At the r2SCAN meta-GGA level, paraelectric lithium niobate (No. 167) shows an arithmetic mean of the Voigt and Reuss shear moduli of 102.6 GPa, an E_VRH of 253.4 GPa, a single-crystal elastic constant C11 of 294.5 GPa, a single-crystal elastic constant C12 of 72.88 GPa and a single-crystal elastic constant C13 of 104.3 GPa. Experimentally, LiNbO3 (R3c) has a shear modulus of 68 GPa and a Young's modulus of 170 GPa.

At the rev-vdW-DF2 level, HfSe2 (hafnium diselenide) (No. 166) shows an arithmetic mean of the Voigt and Reuss shear moduli of 16.61 GPa, an E_VRH of 42.61 GPa, a single-crystal elastic constant C11 of 113.7 GPa, a single-crystal elastic constant C12 of 23.37 GPa and a single-crystal elastic constant C13 of 8.91 GPa.

At the MACE-MPA-0 (machine-learned potential) level, Mn2CoZn (F-43m) (remark: not the ground state) shows an arithmetic mean of the Voigt and Reuss shear moduli of 49.34 GPa, an E_VRH of 131.8 GPa, a single-crystal elastic constant C11 of 145.6 GPa, a single-crystal elastic constant C12 of 127.9 GPa, a single-crystal elastic constant C44 of 125.2 GPa and a Voigt-Reuss-Hill Poisson ratio ν_VRH of 0.336.

At the MACE-MPA-0 (machine-learned potential) level, Pd2PtCd2O8 (No. 12) shows an arithmetic mean of the Voigt and Reuss shear moduli of 31.47 GPa, an E_VRH of 85.29 GPa, a Voigt-Reuss-Hill Poisson ratio ν_VRH of 0.355, a speed of sound (longitudinal, polycrystalline) of 4.372 km s⁻¹, a polycrystalline transverse sound velocity of 2.073 km s⁻¹ and an elastic Debye temperature θ_D of 293.3 K.